{"formula": "δ-TiH2", "sg": "Fm-3m", "xc": "LDA", "DOS near EF (about ±0.2 eV) [states/eV per atom]": 0.590, "Fermi-surface average of vF [10⁵ m/s]": 1.919}
{"formula": "CoNiRu", "sg": "Imm2", "case": "(010) facet, 5.3 Å thick layer", "xc": "LDA", "DOS near EF (about ±0.2 eV) [states/eV per atom]": 1.780}
{"formula": "C2Hf2OTi", "sg": "I4/mmm", "xc": "PBEsol", "DOS near EF (about ±0.2 eV) [states/eV per atom]": 0.325}
{"formula": "rock-salt CTa", "sg": "Fm-3m", "xc": "PBE", "DOS near EF (about ±0.2 eV) [states/eV per atom]": 0.313, "Fermi-surface average of vF [10⁵ m/s]": 9.612}
{"formula": "C2SiW", "sg": "P3m1", "case": "(11-20) facet, 7.7 Å thick layer", "xc": "r2SCAN", "DOS near EF (about ±0.2 eV) [states/eV per atom]": 0.324}
{"formula": "HfTiSe2Te2", "sg": "P2/m", "case": "sheet, 1 layer", "xc": "PBE+D3(BJ)", "remark": "doubtful: the k-mesh, or the interpolation on it, may be too coarse", "DOS near EF (about ±0.2 eV) [states/eV per atom]": 0.263}
{"formula": "NiPtSi2", "sg": "Pmn21", "case": "(100) facet, 7.0 Å thick layer", "xc": "PBE", "DOS near EF (about ±0.2 eV) [states/eV per atom]": 0.439}
{"formula": "B2FeNi3", "sg": "Fmm2", "case": "(110) facet, 3.6 Å thick layer", "xc": "LDA", "remark": "not the ground state", "DOS near EF (about ±0.2 eV) [states/eV per atom]": 0.860, "spin polarisation in the vicinity of the Fermi level [%]": -51.80, "largest on-site spin moment [Bohr magnetons]": 2.686}
{"formula": "Co3Fe2", "sg": "C2/m", "case": "(001) facet, 7.9 Å thick layer", "xc": "PBEsol", "DOS near EF (about ±0.2 eV) [states/eV per atom]": 1.088, "spin polarisation in the vicinity of the Fermi level [%]": -61.11, "largest on-site spin moment [Bohr magnetons]": 2.701}
{"formula": "CoCr", "sg": "P4/mmm", "xc": "PBE", "DOS near EF (about ±0.2 eV) [states/eV per atom]": 0.775, "Fermi-surface average of vF [10⁵ m/s]": 4.108}
{"formula": "Co4Ru3", "sg": "C2/m", "case": "(100) facet, 4.1 Å thick layer", "xc": "PBE", "DOS near EF (about ±0.2 eV) [states/eV per atom]": 2.206}
{"formula": "B27 SiTi", "case": "(100) facet, 16.1 Å thick layer", "xc": "PBE", "DOS near EF (about ±0.2 eV) [states/eV per atom]": 0.500}
{"formula": "NaCl-type BiSc", "case": "(001) facet, 8.9 Å thick layer", "xc": "LDA", "DOS near EF (about ±0.2 eV) [states/eV per atom]": 0.225}
{"formula": "beta1-NiZn", "sg": "P4/mmm", "case": "(110) facet, 11.3 Å thick layer", "xc": "PBE", "DOS near EF (about ±0.2 eV) [states/eV per atom]": 0.390}
{"formula": "NbMoAs2", "sg": "P21/m", "case": "(010) surface, 5.2 Å film", "xc": "LDA", "DOS near EF (about ±0.2 eV) [states/eV per atom]": 0.566}
{"formula": "delafossite CoO2Pd", "sg": "R-3m", "case": "(11-20) facet, 8.6 Å thick layer", "xc": "LDA", "DOS near EF (about ±0.2 eV) [states/eV per atom]": 0.584}
{"formula": "PtTe", "sg": "R-3m", "xc": "PBE+SOC", "DOS near EF (about ±0.2 eV) [states/eV per atom]": 0.495, "Fermi-surface average of vF [10⁵ m/s]": 7.211}
{"formula": "MoTaW", "sg": "Fmm2", "case": "(100) facet, 4.7 Å thick layer", "xc": "PBE", "DOS near EF (about ±0.2 eV) [states/eV per atom]": 1.465}
{"formula": "Ag4Al", "sg": "R-3m", "case": "(10-11) facet, 10.0 Å thick layer", "xc": "PBEsol", "DOS near EF (about ±0.2 eV) [states/eV per atom]": 0.295}
{"formula": "Ge2SiC", "sg": "P3m1", "xc": "PBE", "DOS near EF (about ±0.2 eV) [states/eV per atom]": 0.148, "Fermi-surface average of vF [10⁵ m/s]": 3.946}
{"formula": "Al8TaTi", "sg": "P2/m", "case": "(110) facet, 10.2 Å thick layer", "xc": "r2SCAN", "DOS near EF (about ±0.2 eV) [states/eV per atom]": 0.616}
{"formula": "AuCuSn2", "case": "(010) film, about 11 Å thick ({0001} on the underlying hexagonal axes)", "xc": "r2SCAN", "DOS near EF (about ±0.2 eV) [states/eV per atom]": 0.494}
{"formula": "L12 AgPt3", "sg": "Pm-3m", "case": "(111) surface, 9.1 Å film", "xc": "WC", "DOS near EF (about ±0.2 eV) [states/eV per atom]": 0.857}
{"formula": "LaSi2Ti", "sg": "Pmn21", "case": "(100) facet, 9.3 Å thick layer", "xc": "PBE", "DOS near EF (about ±0.2 eV) [states/eV per atom]": 0.783}
{"formula": "C54 Si2Ti", "sg": "Fddd", "case": "(001) facet, 8.6 Å thick layer", "xc": "r2SCAN", "DOS near EF (about ±0.2 eV) [states/eV per atom]": 0.716}
{"formula": "ordered AlAs0.5Sb0.5", "sg": "Cm", "case": "(010) facet, 7.9 Å thick layer", "xc": "PBEsol", "DOS near EF (about ±0.2 eV) [states/eV per atom]": 0.370}
{"formula": "NiCuAl2", "sg": "P4/mmm", "case": "(110) surface, 8.2 Å film", "xc": "PW91", "remark": "doubtful", "DOS near EF (about ±0.2 eV) [states/eV per atom]": 0.364}
{"formula": "Ge2P2Te", "sg": "P-3m1", "case": "2D sheet, 1 layer thick", "xc": "LDA", "DOS near EF (about ±0.2 eV) [states/eV per atom]": 0.386}
{"formula": "C4Ti3W", "sg": "R-3m", "xc": "PBEsol", "DOS near EF (about ±0.2 eV) [states/eV per atom]": 0.271}
{"formula": "hcp Ag", "sg": "P63/mmc", "case": "(0001) facet, 19.1 Å thick layer", "xc": "r2SCAN", "DOS near EF (about ±0.2 eV) [states/eV per atom]": 0.282}
{"formula": "Co2PAs", "sg": "Pmn21", "case": "(010) surface, 10.4 Å film", "xc": "PBE", "DOS near EF (about ±0.2 eV) [states/eV per atom]": 0.697}
{"formula": "In2Ni", "sg": "I4/mcm", "case": "(101) facet, 10.5 Å thick layer", "xc": "PBE", "remark": "doubtful", "DOS near EF (about ±0.2 eV) [states/eV per atom]": 0.607}